Computed values

[PBEsol+D3(BJ)] Ge2SiN4 (space group I-42d), Al substituting for Ge, 25% Al: net spin moment of the cell = 0.999 μB, largest spin moment on one atom = 0.056 μB